## Na2S [Pnma]
PBE results
remark: doubtful: it includes the strain energy of another functional's geometry
formation energy per atom: -1.04 eV/atom
lab value: Na2S (Fm-3m): formation enthalpy -89.8 kcal/mol (291 K)

## Nb3P5Ta2 [Immm]
PBEsol results
average volume per atom: 16.0 Å³ per atom

## PtPdCo2 [C2/m]
PBEsol results
density of states within about 0.2 eV of the Fermi energy: 1.044 states/eV per atom
Fermi velocity averaged over the Fermi surface: 3.202 10⁵ m/s
electron spin polarization in an energy window around EF: -69.53 %
largest local spin magnetic moment μ_spin: 1.946 μB

## MoSi6TiZr [P2]
LDA results
remark: doubtful: it includes the strain energy of another functional's geometry
formation energy per atom: -0.60 eV/atom